Task: estimate the DFT (LDA) result for orthorhombic SrNi5P2 (Immm, orthorhombic) (compare: mixture).
Answer: band gap calculated within the local density approximation 0.00 eV